Computed values

- V2GaC MAX phase: MGGAC density of states within about 0.4 eV of the Fermi level 0.549 states/eV per atom
- tetragonal ZrAuAl2 (space group P4/mmm, tetragonal): r²SCAN density of states within about 0.4 eV of the Fermi level 0.377 states/eV per atom